Within PET-OMAD-S+D3(BJ) (machine-learned potential), As substituting for Sb (11-fold site) in Ti2Ru3Sb2 [R3m] (1 in 14) is found to have a substitution energy of 0.2 eV.